Crystal  Space group  Case  Method  Remark  Result
non-crystalline InGaZnO<sub>4</sub>  -  Ga atom (bonded to 4 O; 3.63 Å from the defect) at an O vacancy (charge 0; the missing O was bonded to 1 In and 3 Zn; nearest metals Zn at 1.6 Å, In at 1.7 Å, Zn at 1.8 Å, Zn at 2.8 Å and Zn at 3.3 Å)  r²SCAN  such values missed their lab check; a learned potential made the glass; includes a lasting rearrangement of the glass  quadrupole coupling C_Q of ⁷¹Ga 13.6 MHz; field-gradient asymmetry η 0.54
a-Si<sub>3</sub>N<sub>4</sub> with 4.3 NH<sub>2</sub>/nm² and 4.3 NH/nm²  -  MoO2Cl2 adsorbed on a full inhibitor layer of methanesulfonic acid (bound by MeSO3H + NH2* → CH3SO3* + NH3; 3.4 per nm²), 1.16 nm² surface unit cell  transition-state theory on ωB97M-V//r²SCAN+rVV10  not checked against measurements; one patch of a glass that a learned potential made; the slab has a lower form; with estimated vibrations  Arrhenius activation energy of molecular desorption (400 °C) 0.87 eV; log10 of the rate constant of molecular desorption in s⁻¹ (250 °C) 9.4; log10 of the rate constant of molecular desorption in s⁻¹ (400 °C) 11.3; log10 of the rate constant of molecular desorption in s⁻¹ (550 °C) 12.5
clean Cu(111)  -  reaction HfCp(NMe2)3 → C11H22HfN3* + H* (by C-H scission; HfCp(NMe2)3 = (cyclopentadienyl)tris(dimethylamido)hafnium) at a full inhibitor layer of butylamine (bound by BuNH2 → C4H10N* + ½ H2; 6.1 per nm²), surface cell area 1.48 nm², p = 10 Pa  transition-state theory on r²SCAN+rVV10  not checked against measurements; a surface atom is drawn up, over an unknown barrier; from a constrained structure, not a true saddle; with estimated vibrations  log10 of the prefactor of the reaction from the adsorbed state in s⁻¹ (250 °C) 12.7; log10 of the rate constant of the reaction from the adsorbed state in s⁻¹ (250 °C) -29.4
C<sub>2</sub>H<sub>4</sub>* on W(110)  -  -  detailed balance with unit sticking on r²SCAN+rVV10//rev-vdW-DF2  the same calculation in rev-vdW-DF2 missed its lab check on binding energies  log10 of the desorption rate constant in s⁻¹ (200 °C) -6.9; log10 of the desorption rate constant in s⁻¹ (300 °C) -2.7; log10 of the desorption rate constant in s⁻¹ (400 °C) 0.2
SiI<sub>4</sub> adsorbed at the bare (110) facet of NiAl  -  coverage 1.08 per nm², reacted: split into Si (on Al and Ni) and 4 × I (on Al and Ni), 4 I-Si bonds opened  vdW-DF2  the same calculation in r2SCAN+rVV10 missed its lab check; other products may be lower  reactive adsorption energy from the gas (negative if exothermic) -1.67 eV
the gas-phase dissociative electron attachment e⁻ + BCl2(SMe) → BCl2⁻ + SMe  -  -  B2GP-PLYP-D3(BJ)//ωB97X-D3(BJ)  not checked against measurements  thermochemical threshold energy at 0 K 3.16 eV
the 180° domain wall on (31-40) in wurtzite ZnO  -  an IDB* with a kink every 3½ cells, whose step moves those kinks, at +5% biaxial strain across the polar axis  LDA on r²SCAN+rVV10 geometries  not checked against measurements  wall energy 135.2 mJ/m²; barrier for the whole wall to move one step 26.8 mJ/m²
Ti2AlN  P63/mmc  Si migration by the interstitial mechanism  PBEsol on r²SCAN geometries  not checked against measurements  migration barrier (within the (001) plane) 0.36 eV; upper bound on the migration barrier (in all three dimensions) 6.92 eV; solution energy at the highest saddle (against bulk Si) 1.72 eV